{"compound": "orthorhombic Ho2Au3Al4Si2", "space_group": "Cmmm, No. 65", "method": "r²SCAN", "formation energy [eV/atom]": -0.72}
{"compound": "SrSn2P2", "space_group": "R-3m", "method": "r2SCAN+rVV10", "formation energy [eV/atom]": -0.62}
{"compound": "orthorhombic ScFeSi", "space_group": "Pnma, No. 62", "method": "r²SCAN", "formation energy [eV/atom]": -0.61}
{"compound": "orthorhombic Lu3Pd4Si4", "space_group": "Immm, No. 71", "system": "non-spin-polarized", "method": "r2SCAN+rVV10", "formation energy [eV/atom]": -0.94}
{"compound": "tetragonal TlBa7W8O32", "space_group": "I-4, No. 82", "method": "B3LYP", "formation energy [eV/atom]": -2.76}
{"compound": "Cs2MgF4", "space_group": "I4/mmm", "method": "r2SCAN+rVV10", "formation energy [eV/atom]": -3.40}
{"compound": "trigonal NiV2S4", "space_group": "P-3m1, No. 164", "method": "r2SCAN+rVV10", "formation energy [eV/atom]": -0.92}
{"compound": "grattarolaite (Fe3O3(PO4))", "method": "HSE06", "formation energy [eV/atom]": -1.97}
{"compound": "orthorhombic ScSi3", "space_group": "Cmcm, No. 63", "method": "r²SCAN", "formation energy [eV/atom]": -0.32}
{"compound": "Hf3Pd5", "space_group": "P4/mmm", "method": "r²SCAN", "formation energy [eV/atom]": -0.80}
{"compound": "triclinic Sr2V2O7", "method": "r²SCAN", "formation energy [eV/atom]": -3.03}
{"compound": "MgMoN2", "space_group": "P63/mmc", "method": "r2SCAN+rVV10", "formation energy [eV/atom]": -1.13}
{"compound": "hexagonal Mg2Sn3O8", "space_group": "P63mc, No. 186", "method": "HSE06", "formation energy [eV/atom]": -1.98}
{"compound": "grossite CaAl4O7", "method": "HSE06", "formation energy [eV/atom]": -3.17, "lab value": "formation enthalpy = -950.7 kcal/mol (298 K)"}
{"compound": "tetragonal Tm3Sb", "space_group": "P42/n, No. 86", "method": "r²SCAN", "formation energy [eV/atom]": -0.68}
{"compound": "cubic Li2AuGe", "space_group": "F-43m, No. 216", "method": "r2SCAN+rVV10", "formation energy [eV/atom]": -0.48}
{"compound": "monoclinic La2Zn2O5", "space_group": "Cc, No. 9", "method": "r²SCAN", "formation energy [eV/atom]": -2.70}
{"compound": "orthorhombic Ca5Tl2Bi6", "space_group": "Pbam, No. 55", "method": "r2SCAN+rVV10", "formation energy [eV/atom]": -0.70}
{"compound": "CoNb2O6", "space_group": "P42/mnm", "method": "HSE06", "formation energy [eV/atom]": -2.49}
{"compound": "CaCu4Sn2", "space_group": "I4/mcm", "method": "r²SCAN", "formation energy [eV/atom]": -0.22}
{"compound": "tetragonal La2Bi2Ti3O12", "space_group": "I4/mmm, No. 139", "method": "r²SCAN", "formation energy [eV/atom]": -2.99}
{"compound": "YCl", "space_group": "R-3m", "method": "r2SCAN+D4", "formation energy [eV/atom]": -1.81}
{"compound": "orthorhombic MoNiP", "space_group": "Pnma, No. 62", "method": "r²SCAN", "formation energy [eV/atom]": -0.55}
{"compound": "triclinic MnV2TeO7", "space_group": "P-1, No. 2", "method": "r²SCAN", "formation energy [eV/atom]": -2.14}